Computed values

LaY3Ga4 [P4/mmm], Al substituting for Ga, 1 in 16 by HSE06 -> density of states within about 0.4 eV of the Fermi level 0.371 states/eV per atom
Ti₁₀Al₃Sb₃ [P-62m], arsenic substituting for antimony (As(Sb)), on 1 of 6 sublattice sites by HSE06 -> density of states within about 0.4 eV of the Fermi level 0.484 states/eV per atom